## AcVO4 (P2_1/c)
r2SCAN+rVV10 results
ρ: 6.43 g/cm3
cohesive energy (E_coh): 6.72 eV per atom

## Ba4Cu3O6(O2) (Cmcm)
r2SCAN+U+rVV10 results
bulk elastic modulus: 88 GPa

## LiAg2SbSeS3 (Cm)
r2SCAN+rVV10 results
ρ: 4.50 g/cm3
E_hull (compound itself excluded from the hull): 49 meV/atom
cohesive energy (E_coh): 3.24 eV per atom

## V4C3S2 (P-3m1), compare: mixture
PBEsol against the same mixture relaxed again results
E(compound) − E(competing-phase mixture) in PBEsol: 40 meV/atom

## FeSi22O44(PO4) (P1)
HSE06, on the structure from r2SCAN results
high-frequency dielectric constant: 2.39

## CuHg2Cd8MoTe8Se4 (Cm)
r2SCANh results
magnetic moment per atom: 0.1 μB/atom

## MgCrN2 (R-3m)
r2SCAN results
magnetic moment per atom: 0.5 μB/atom

## BaLaZr3Os2SnS (P4/nmm)
r2SCAN results
cell volume per atom: 25 Å³ per atom

## YPd5As (P4/mmm)
r2SCAN results
magnetic moment per atom: 0.0 μB/atom

## hexagonal ErGaO3, H_{i}
r2SCAN, against HSE06's band edges results
remark: 4f levels left out
donor level below the CBM: 0.95 eV
acceptor energy level EA measured from the top of the valence band: 3.78 eV
deepest defect level measured from the nearest band edge: 0.95 eV
formation energy of interstitial H⁺ with the Fermi level at the valence band maximum (H2 gas reference): -1.93 eV

## V3Ga2N2 (P-6m2)
r2SCAN results
remark: the magnetic order is undecided
magnetic moment per atom: 0.0 μB/atom

## CaCoP (Pnma)
r2SCAN results
formation energy: -0.8 eV per atom

## Zr13Nb3N16 (Pm-3m)
r2SCAN results
formation energy: -1.8 eV per atom

## ScHfSb (P4/nmm)
r2SCAN results
bulk elastic modulus: 94 GPa

## Al4C3 (R-3c), (10-14) facet
r2SCAN results
E_surf: 0.8 J/m2

## Cu2ZnGeO4 (P2/c)
HSE06 results
cell volume per atom: 11 Å³ per atom